{"formula": "Ru(PhEt) adsorbed on Ru(10-15) precovered with 13.3 O per nm²", "case": "1.35 nm² cell, PhEt: ethylbenzene", "xc": "rev-vdW-DF2", "remark": "the search may have missed a lower arrangement of the layer", "Bader charge on the adsorbate (net) [e]": 1.17, "adsorption-induced work function shift Δφ [eV]": -1.86, "largest harmonic frequency of the adsorbed species [cm⁻¹]": 3133}
{"formula": "BCl3 adsorbed on α-quartz SiO2(10-10) with 7.6 vicinal silanols per nm²", "case": "coverage 0.76 per nm², intact", "xc": "r2SCAN+rVV10", "Bader charge on the adsorbate (net, positive for electron loss) [e]": 0.01, "adsorbate-induced shift of the vacuum level [eV]": 0.60}
{"formula": "Hf(cyclo[CCHCHCHCH])Cp adsorbed on Si-terminated HfSi(210) (axes b < c < a)", "xc": "rev-vdW-DF2", "Bader charge on the adsorbate (net) [e]": -0.57, "adsorption-induced work function shift Δφ for a surface area of 2.14 nm² per adsorbate [eV]": -0.74, "largest harmonic frequency of the adsorbed species [cm⁻¹]": 3163}
{"formula": "Al(C2H5)(dmap) adsorbed on Al/Cu-terminated θ-CuAl2(101)", "case": "dmap: 1-dimethylamino-2-propoxide", "xc": "rev-vdW-DF2", "Bader charge on the adsorbate (net) [e]": 0.34, "adsorption-induced work function shift Δφ for a surface area of 1.88 nm² per adsorbate [eV]": -1.16, "largest harmonic frequency of the adsorbed species [cm⁻¹]": 3055}
{"formula": "aniline adsorbed on amorphous Ta2O5 with 4.7 OH per nm²", "case": "coverage 0.79 per nm², intact", "xc": "r2SCAN+rVV10", "remark": "one small patch, and a learned potential made the glass; the surface is metastable, as it has a lower form", "Bader charge on the adsorbate (net, positive for electron loss) [e]": 0.12, "adsorbate-induced shift of the vacuum level [eV]": -0.11}
{"formula": "SiH3SiH2 adsorbed on Si-terminated tetragonal WSi2(112) precovered with 14.5 Si per nm²", "case": "1.24 nm² cell", "xc": "rev-vdW-DF2", "remark": "an adsorbed state may be short-lived; the search may have missed a lower arrangement of the layer", "Bader charge on the adsorbate (net) [e]": 0.04, "adsorption-induced work function shift Δφ [eV]": -0.15, "largest harmonic frequency of the adsorbed species [cm⁻¹]": 2150}
{"formula": "SiCl₂ on the Co/Si-terminated CoSi(100) surface at an initial Si adatom coverage of 16.2 nm⁻²", "case": "1.17 nm² cell", "xc": "rev-vdW-DF2", "remark": "the surface itself rearranges; the layer rearranges into a lower form than its reference; the layer is metastable", "Bader charge on the adsorbate (net) [e]": -0.10, "adsorption-induced work function shift Δφ [eV]": 0.43, "largest harmonic frequency of the adsorbed species [cm⁻¹]": 522}
{"formula": "OH adsorbed on F-precovered Ir(211) with 14.6 F atoms per nm²", "case": "1.09 nm² cell", "xc": "rev-vdW-DF2", "remark": "the layer rearranges into a higher form than its reference, and a lower one may exist; the layer has a lower arrangement that the search missed", "Bader charge on the adsorbate (net) [e]": -0.25, "adsorption-induced work function shift Δφ [eV]": -0.21, "largest harmonic frequency of the adsorbed species [cm⁻¹]": 3096}
{"formula": "NiCl adsorbed on Si-terminated NiSi2(111) precovered with 8.7 Cl per nm²", "case": "1.15 nm² cell", "xc": "rev-vdW-DF2", "remark": "the surface itself rearranges; the layer rearranges into a higher form than its reference, and a lower one may exist", "Bader charge on the adsorbate (net) [e]": -0.88, "adsorption-induced work function shift Δφ [eV]": -0.06, "largest harmonic frequency of the adsorbed species [cm⁻¹]": 287}
{"formula": "AlCl₃ on the Al-terminated (110) surface of Al₃Ti precovered with 6.4 I/nm²", "case": "1.4 nm² cell", "xc": "rev-vdW-DF2", "remark": "an adsorbed state may be short-lived; the layer has a lower arrangement that the search missed", "Bader charge on the adsorbate (net) [e]": -0.08, "adsorption-induced work function shift Δφ [eV]": 0.80, "largest harmonic frequency of the adsorbed species [cm⁻¹]": 550}
{"formula": "Zr(CH₃)Cl₃ on Al-terminated ZrAl₃(110) with the ZrAl₃-type (D0₂₃) structure", "xc": "rev-vdW-DF2", "Bader charge on the adsorbate (net) [e]": -1.52, "adsorption-induced work function shift Δφ for a surface area of 1.47 nm² per adsorbate [eV]": 0.01, "largest harmonic frequency of the adsorbed species [cm⁻¹]": 3004}
{"formula": "(CH₃)₃CNH₂ adsorbed on F-precovered Mo(110) with 10.7 F atoms per nm²", "case": "1.12 nm² cell", "xc": "rev-vdW-DF2", "remark": "the layer rearranges into a higher form than its reference, and a lower one may exist; the layer has a lower arrangement that the search missed", "Bader charge on the adsorbate (net) [e]": 0.17, "adsorption-induced work function shift Δφ [eV]": -0.75, "largest harmonic frequency of the adsorbed species [cm⁻¹]": 3329}
{"formula": "OH/anatase TiO₂(001) adsorption system with a bare substrate", "case": "coverage 0.78 per nm², intact", "xc": "r2SCAN+rVV10", "remark": "the real surface's reconstruction is left out; the surface is metastable, as it has a lower form; a bond of the surface opens", "Bader charge on the adsorbate (net, positive for electron loss) [e]": -0.45, "adsorbate-induced shift of the vacuum level [eV]": 0.68, "size of the Hirshfeld-partitioned spin moment on the adsorbed species [μB]": 0.00}
{"formula": "Rh(CH₂CHCH₂)(CO)₂* on Al/Rh-terminated RhAl(110) precovered with 4.0 C₂H₅/nm²", "case": "1.01 nm² cell", "xc": "rev-vdW-DF2", "remark": "the layer rearranges into a higher form than its reference, and a lower one may exist", "Bader charge on the adsorbate (net) [e]": -0.69, "adsorption-induced work function shift Δφ [eV]": -0.20, "largest harmonic frequency of the adsorbed species [cm⁻¹]": 3150}
{"formula": "N2 adsorbed on Ge(100)-(2×1), with one Cl on each dimer atom", "case": "coverage 0.78 per nm², intact", "xc": "r2SCAN+rVV10", "Bader charge on the adsorbate (net, positive for electron loss) [e]": 0.00, "adsorbate-induced shift of the vacuum level [eV]": -0.01}
{"formula": "OH on AlN(101̄0) where each outermost Al holds one NH₂ and each outermost N holds one H", "case": "coverage 1.08 per nm², intact", "xc": "r2SCAN+rVV10", "Bader charge on the adsorbate (net, positive for electron loss) [e]": -0.77, "adsorbate-induced shift of the vacuum level [eV]": 0.04, "size of the Hirshfeld-partitioned spin moment on the adsorbed species [μB]": 0.00}
{"formula": "O₃ adsorbed on the clean InAs(110) surface", "case": "coverage 0.64 per nm², intact", "xc": "r2SCAN+rVV10", "remark": "at best metastable, as a reacted form is lower in r2SCAN+rVV10; a bond of the surface opens", "Bader charge on the adsorbate (net, positive for electron loss) [e]": -1.38, "adsorbate-induced shift of the vacuum level [eV]": 0.16}
{"formula": "TaCp(NH) adsorbed on N-terminated ε-TaN(10-11)", "xc": "rev-vdW-DF2", "Bader charge on the adsorbate (net) [e]": -0.10, "adsorption-induced work function shift Δφ for a surface area of 1.12 nm² per adsorbate [eV]": -0.58, "largest harmonic frequency of the adsorbed species [cm⁻¹]": 3244}
{"formula": "Ni(CH3N(CH3)CH2C(CH3)O) adsorbed on Al-terminated Ni2Al3(10-11)", "xc": "rev-vdW-DF2", "Bader charge on the adsorbate (net) [e]": -2.94, "adsorption-induced work function shift Δφ for a surface area of 1.21 nm² per adsorbate [eV]": -0.49, "largest harmonic frequency of the adsorbed species [cm⁻¹]": 3063}
{"formula": "ZnEt2 adsorbed on diamond(111), with one H on each top C atom", "case": "coverage 1.14 per nm², intact", "xc": "r2SCAN+rVV10", "Bader charge on the adsorbate (net, positive for electron loss) [e]": -0.02, "adsorbate-induced shift of the vacuum level [eV]": 0.00}
{"formula": "NO on (111)-oriented rhodium with a preadsorbed MeCp density of 1.9 × 10¹⁴ cm⁻²", "case": "1.57 nm² cell", "xc": "rev-vdW-DF2", "Bader charge on the adsorbate (net) [e]": -0.61, "adsorption-induced work function shift Δφ [eV]": 0.19, "largest harmonic frequency of the adsorbed species [cm⁻¹]": 1395}
{"formula": "SiH₂CH₃ adsorbate on the Si-terminated (011) surface of PtSi (axis setting b < a < c) precovered with 7.6 F atoms per nm²", "case": "1.58 nm² cell", "xc": "rev-vdW-DF2", "remark": "the surface itself rearranges; the layer rearranges into a lower form than its reference; may include a further rebuilding of the surface", "Bader charge on the adsorbate (net) [e]": 0.48, "adsorption-induced work function shift Δφ [eV]": -0.25, "largest harmonic frequency of the adsorbed species [cm⁻¹]": 3064}
{"formula": "Hf(HBr)(NH2)Br2 adsorbed on Hf/N-terminated HfN(100)", "xc": "rev-vdW-DF2", "remark": "a structure isn't fully relaxed; a bond is so stretched that an adsorbate may be little more than its pieces; some starts fell apart, so it may be short-lived", "Bader charge on the adsorbate (net) [e]": -0.84, "adsorption-induced work function shift Δφ for a surface area of 1.03 nm² per adsorbate [eV]": 0.98, "largest harmonic frequency of the adsorbed species [cm⁻¹]": 3424}
{"formula": "Ru(CO)₄* on Al-terminated RuAl(100) precovered with 14.9 Al*/nm²", "case": "1.07 nm² cell", "xc": "rev-vdW-DF2", "remark": "the layer is metastable", "Bader charge on the adsorbate (net) [e]": -3.79, "adsorption-induced work function shift Δφ [eV]": 0.34, "largest harmonic frequency of the adsorbed species [cm⁻¹]": 2012}
{"formula": "fluorine adatom on Si-terminated TaSi₂(101̄2) bearing 15.7 preadsorbed fluorine atoms per square nanometre", "case": "1.53 nm² cell", "xc": "rev-vdW-DF2", "remark": "the surface itself rearranges; the layer rearranges into a higher form than its reference, and a lower one may exist; the layer has a lower arrangement that the search missed; the search may have missed a lower arrangement of the layer; may include a further rebuilding of the surface", "Bader charge on the adsorbate (net) [e]": -0.84, "adsorption-induced work function shift Δφ [eV]": -0.29, "largest harmonic frequency of the adsorbed species [cm⁻¹]": 686}
{"formula": "SiH3N(CH3)2 adsorbed on Si-terminated tetragonal MoSi2(112) precovered with 4.0 N(CH3)2 per nm²", "case": "1.24 nm² cell", "xc": "rev-vdW-DF2", "Bader charge on the adsorbate (net) [e]": 0.00, "adsorption-induced work function shift Δφ [eV]": -0.11, "largest harmonic frequency of the adsorbed species [cm⁻¹]": 3003}
{"formula": "SiCl adsorbed on Ni-terminated δ-Ni2Si(100) (axes b < a < c) precovered with 3.8 SiCl per nm²", "case": "1.05 nm² cell", "xc": "rev-vdW-DF2", "Bader charge on the adsorbate (net) [e]": 0.34, "adsorption-induced work function shift Δφ [eV]": 0.03, "largest harmonic frequency of the adsorbed species [cm⁻¹]": 512}
{"formula": "H₂ adsorbed on Ru/Si-terminated CsCl-type RuSi(110) precovered with 14.4 H per nm²", "case": "0.97 nm² cell", "xc": "rev-vdW-DF2", "Bader charge on the adsorbate (net) [e]": 0.00, "adsorption-induced work function shift Δφ [eV]": -0.01, "largest harmonic frequency of the adsorbed species [cm⁻¹]": 4271}
{"formula": "SiMe3Cl adsorbed on bare monoclinic ZrO2(001)", "case": "coverage 0.93 per nm², intact", "xc": "r2SCAN+rVV10", "remark": "the surface is metastable, as it has a lower form; at best metastable, as a reacted form is lower in r2SCAN+rVV10; a bond of the surface opens", "Bader charge on the adsorbate (net, positive for electron loss) [e]": 0.05, "adsorbate-induced shift of the vacuum level [eV]": -1.18}
{"formula": "SiMe3(NHSiMe3) adsorbed on hydroxylated wurtzite ZnO(0001), with 5.6 bridging OH per nm²", "case": "coverage 0.92 per nm², intact", "xc": "r2SCAN+rVV10", "remark": "the slab has an unscreened polarization field; a bond of the surface opens", "Bader charge on the adsorbate (net, positive for electron loss) [e]": -0.01, "adsorbate-induced shift of the vacuum level [eV]": 0.46}
{"formula": "F2 adsorbed on a free monolayer of WS2", "case": "coverage 0.72 per nm², intact", "xc": "r2SCAN+rVV10", "remark": "at best metastable, as a reacted form is lower in r2SCAN+rVV10", "Bader charge on the adsorbate (net, positive for electron loss) [e]": -0.02, "adsorbate-induced shift of the vacuum level [eV]": 0.00}
{"formula": "MoCl5 adsorbed on bare Ta(110)", "case": "coverage 0.81 per nm², intact", "xc": "r2SCAN+rVV10", "remark": "at best metastable, as a reacted form is lower in r2SCAN+rVV10", "Bader charge on the adsorbate (net, positive for electron loss) [e]": -2.70, "ΔWF on adsorption [eV]": 0.27, "size of the Hirshfeld-partitioned spin moment on the adsorbed species [μB]": 0.00}